Calculated properties

GGA-PBEsol predicts that an isolated sheet of Mo4SSe4Te3 (remark: doubtful) has an E_vac − E_VBM of 5.01 eV.
r2SCAN meta-GGA gives a neutral K vacancy (8-fold site) in K2PO3F [Pnma] (28-atom cell) a mean outward NN displacement Δr around the defect of 0.082 Å and a maximum displacement of a host atom from its unrelaxed position of 0.181 Å.